First-principles data

Crystal, Space group, System, Functional, Remark, Result
TiTaCu2, P-6m2, -, optB88-vdW, doubtful, mean Fermi velocity 2.586 10⁵ m/s
MgCuInSn, "P3m1, No. 156", -, SOGGA, doubtful, mean Fermi velocity 9.424 10⁵ m/s
TaCu₂Al, "P4/mmm, No. 123", lattice parameters set to TaRh₂Al values, HSE06, doubtful, mean Fermi velocity 7.345 10⁵ m/s
BaSr₂Zn, "P4mm, No. 99", -, r2SCAN, doubtful, mean Fermi velocity 2.943 10⁵ m/s
LaBr₂, "R3m, No. 160", biaxially strained by +2.4% in the (0001) plane, vdW-DF-cx, -, "mean Fermi velocity 1.102 10⁵ m/s; energy relative to the unstrained cell 6.649 meV/atom; mean in-plane stress, positive in tension 1.228 GPa"
TaPd₂, "Immm, No. 71", biaxially strained by +3.6% in the (001) plane, HSE06, -, "mean Fermi velocity 5.694 10⁵ m/s; energy relative to the unstrained cell 43.09 meV/atom; mean in-plane stress, positive in tension 11.84 GPa"
ScInAuAl, "Pmmm, No. 47", -, WC, doubtful, mean Fermi velocity 6.663 10⁵ m/s
Mg₂PtSn, "P4/mmm, No. 123", -, PBEsol, doubtful, mean Fermi velocity 7.880 10⁵ m/s
TiTaWRh, "F-43m, No. 216", -, rSCAN, -, mean Fermi velocity 3.866 10⁵ m/s
RuIr₃, "Pmmm, No. 47", -, rSCAN, doubtful, mean Fermi velocity 5.622 10⁵ m/s
Ir₂InSn, "P4/mmm, No. 123", -, PBEsol, doubtful, mean Fermi velocity 8.673 10⁵ m/s
MgRh₂In, "Fm-3m, No. 225", -, HISS, doubtful, mean Fermi velocity 9.790 10⁵ m/s